With r2SCAN, we obtain for ruthenium-99 Mössbauer spectra of Cu2Ru2La3Ge4 (space group Immm, No. 71) a Ru IS vs. Ru metal of -0.40 mm/s, an e²qQ for Ru of 0.56 mm/s, a principal EFG component Vzz at the Ru site of 7.28 ×10²¹ V/m² and a (Vxx − Vyy)/Vzz at the Ru site of 0.07.

Calculations on ruthenium-99 Mössbauer spectra of RuSc5 (space group C2/m, No. 12) with r2SCAN yield a Ru IS vs. Ru metal of 0.05 mm/s, an e²qQ for Ru of 0.44 mm/s, a principal EFG component Vzz at the Ru site of 5.69 ×10²¹ V/m² and a (Vxx − Vyy)/Vzz at the Ru site of 0.72.

Calculations on ruthenium-99 Mössbauer spectra of RuMnBaO6 (space group P312, No. 149) with r2SCAN yield a Ru IS vs. Ru metal of 0.28 mm/s, an e²qQ for Ru of -0.72 mm/s, a principal EFG component Vzz at the Ru site of -9.27 ×10²¹ V/m² and a (Vxx − Vyy)/Vzz at the Ru site of 0.22.

With r2SCAN, we obtain for ruthenium-99 Mössbauer spectra of Na4Ru(NO2)6·H2O (space group C2/c, No. 15) a Ru IS vs. Ru metal of -0.39 mm/s, an e²qQ for Ru of 0.24 mm/s, a principal EFG component Vzz at the Ru site of 3.07 ×10²¹ V/m² and a (Vxx − Vyy)/Vzz at the Ru site of 0.30.

With r2SCAN, we obtain for the 99Ru Mössbauer spectrum of V3W2Ru (space group P4/mmm) a Ru IS vs. Ru metal of 0.07 mm/s, an e²qQ for Ru of -0.40 mm/s, a principal EFG component Vzz at the Ru site of -5.16 ×10²¹ V/m² and a (Vxx − Vyy)/Vzz at the Ru site of 0.00.

Calculations on ruthenium-99 Mössbauer spectra of Al2RuTa3C (space group Fd-3m, No. 227) with r2SCAN yield a Ru IS vs. Ru metal of -0.08 mm/s, an e²qQ for Ru of -0.29 mm/s, a principal EFG component Vzz at the Ru site of -3.75 ×10²¹ V/m² and a (Vxx − Vyy)/Vzz at the Ru site of 0.00.

With r2SCAN, we obtain for the 99Ru Mössbauer spectrum of LaRuIrGe2 (space group I-4m2) a Ru IS vs. Ru metal of -0.51 mm/s, an e²qQ for Ru of -0.07 mm/s, a principal EFG component Vzz at the Ru site of -0.93 ×10²¹ V/m² and a (Vxx − Vyy)/Vzz at the Ru site of 0.00.

Calculations on ruthenium-99 Mössbauer spectra of RuVTa3 (space group C2/m, No. 12) with r2SCAN yield a Ru IS vs. Ru metal of 0.01 mm/s, an e²qQ for Ru of 0.33 mm/s, a principal EFG component Vzz at the Ru site of 4.21 ×10²¹ V/m² and a (Vxx − Vyy)/Vzz at the Ru site of 0.50.

Calculations on ruthenium-99 Mössbauer spectra of RuK4H6 (space group R-3c, No. 167) with r2SCAN yield a Ru IS vs. Ru metal of -0.40 mm/s, an e²qQ for Ru of 0.01 mm/s, a principal EFG component Vzz at the Ru site of 0.083 ×10²¹ V/m² and a (Vxx − Vyy)/Vzz at the Ru site of 0.00.

With r2SCAN, we obtain for ruthenium-99 Mössbauer spectra of RuNi4Mo (space group Cmcm, No. 63) a Ru IS vs. Ru metal of -0.01 mm/s, an e²qQ for Ru of 0.17 mm/s, a principal EFG component Vzz at the Ru site of 2.21 ×10²¹ V/m² and a (Vxx − Vyy)/Vzz at the Ru site of 0.54.

With r2SCAN, we obtain for ruthenium-99 Mössbauer spectra of RuCa3C4 (space group C2/m, No. 12) a Ru IS vs. Ru metal of -0.11 mm/s, an e²qQ for Ru of -2.00 mm/s, a principal EFG component Vzz at the Ru site of -25.9 ×10²¹ V/m² and a (Vxx − Vyy)/Vzz at the Ru site of 0.38.

With r2SCAN, we obtain for ruthenium-99 Mössbauer spectra of RuZnLa2O6 (space group R-3, No. 148) a Ru IS vs. Ru metal of -0.25 mm/s, an e²qQ for Ru of -1.35 mm/s, a principal EFG component Vzz at the Ru site of -17.4 ×10²¹ V/m² and a (Vxx − Vyy)/Vzz at the Ru site of 0.00.